[r2SCAN meta-GGA] CrNi5Al6 [Cmmm]: closest Ni–Al contact distance = 2.44 Å, closest Cr–Al contact distance = 2.56 Å
[r2SCAN meta-GGA] Ge4Sc2Zr3 [P21/c, #14]: closest Zr–Ge contact distance = 2.69 Å, d_NN(Ge–Ge) = 2.70 Å, closest Sc–Ge contact distance = 2.80 Å
[r2SCAN meta-GGA] OSi14Sr13 [C2/m, #12]: d_NN(Si–Si) = 2.37 Å, closest Sr–O contact distance = 2.41 Å, closest Sr–Si contact distance = 3.23 Å
[r2SCAN meta-GGA] Ca3MgS8Y3 [R-3m, #166]: closest Mg–S contact distance = 2.66 Å, closest Y–S contact distance = 2.75 Å, closest Ca–S contact distance = 2.81 Å
[r²SCAN+rVV10] Ba4Ga2S5Te2 [P4/mbm, #127]: closest Ga–S contact distance = 2.26 Å, closest Ga–Te contact distance = 2.66 Å, closest Ba–S contact distance = 3.10 Å
[r2SCAN meta-GGA] Na3S6Sc2Y [C2/m, #12]: closest Sc–S contact distance = 2.61 Å, closest Y–S contact distance = 2.72 Å, closest Na–S contact distance = 2.81 Å
[r2SCAN meta-GGA] CoIr12Rh3 [P4/mmm, #123]: closest Co–Ir contact distance = 2.68 Å, d_NN(Ir–Ir) = 2.68 Å, closest Rh–Ir contact distance = 2.70 Å
[r2SCAN meta-GGA] H3K2Na [P-3m1, #164]: closest Na–H contact distance = 2.56 Å, closest K–H contact distance = 2.76 Å
[r2SCAN meta-GGA] NaO5PtS [C2/c, #15]: closest S–O contact distance = 1.45 Å, closest Pt–O contact distance = 1.89 Å, closest Na–O contact distance = 2.36 Å
[r2SCAN meta-GGA] Cu2Mg8Ru [Immm, #71]: closest Mg–Cu contact distance = 2.72 Å, closest Mg–Ru contact distance = 2.78 Å, d_NN(Mg–Mg) = 2.83 Å
[r2SCAN meta-GGA] Al2FeMnRh2Ti2 [P-4m2, #115]: closest Fe–Al contact distance = 2.57 Å, closest Rh–Al contact distance = 2.57 Å, closest Ti–Fe contact distance = 2.57 Å, closest Ti–Rh contact distance = 2.57 Å, closest Mn–Al contact distance = 2.60 Å
[r2SCAN meta-GGA] AuHfTi [P4/nmm, #129]: d_NN(Ti–Ti) = 2.74 Å, closest Hf–Au contact distance = 2.84 Å
[r2SCAN meta-GGA] AlCo2Dy2 [Immm, #71]: d_NN(Co–Co) = 2.27 Å, closest Co–Al contact distance = 2.56 Å, closest Dy–Co contact distance = 2.92 Å
[r2SCAN meta-GGA] Sc2Mn3Si4 [P21/c]: closest Mn–Si contact distance = 2.41 Å, closest Sc–Si contact distance = 2.68 Å
[r²SCAN+rVV10] C12H14O6 [P21/c, #14]: closest H–O contact distance = 1.01 Å, closest C–H contact distance = 1.08 Å, closest C–O contact distance = 1.24 Å, d_NN(C–C) = 1.39 Å
[r²SCAN+rVV10] C6H11Cl2N3O10 [P-1, #2]: closest H–O contact distance = 0.97 Å, closest H–N contact distance = 1.02 Å, closest C–H contact distance = 1.08 Å, closest C–O contact distance = 1.22 Å, closest C–N contact distance = 1.33 Å, closest O–Cl contact distance = 1.44 Å
[r²SCAN+U] As2O9Pu2 [C2221, #20]: closest As–O contact distance = 1.66 Å, closest Pu–O contact distance = 2.07 Å
[r2SCAN meta-GGA] F4HgRa [C2/c, #15]: closest Hg–F contact distance = 2.10 Å, closest Ra–F contact distance = 2.71 Å
[r2SCAN meta-GGA] BaO4Sr2Zn [Cmcm, #63]: closest Zn–O contact distance = 1.94 Å, closest Sr–O contact distance = 2.46 Å, closest Ba–O contact distance = 2.82 Å
[r2SCAN meta-GGA] Ni4Pt3V [I4/mmm, #139]: closest Ni–Pt contact distance = 2.55 Å, closest V–Ni contact distance = 2.55 Å
[r²SCAN+rVV10] Br10Cs4Sr3 [I4/mmm, #139]: closest Sr–Br contact distance = 2.95 Å, closest Cs–Br contact distance = 3.51 Å
[r2SCAN meta-GGA] Sc4Np4O11 [Pm]: closest Sc–O contact distance = 2.08 Å, closest Np–O contact distance = 2.30 Å
[r2SCAN meta-GGA] Fe3Sc2Si [R-3m, #166]: closest Fe–Si contact distance = 2.48 Å, closest Sc–Fe contact distance = 2.91 Å
[r2SCAN meta-GGA] Ge2NiPt [Pmn21, #31]: closest Pt–Ge contact distance = 2.41 Å, closest Ni–Ge contact distance = 2.44 Å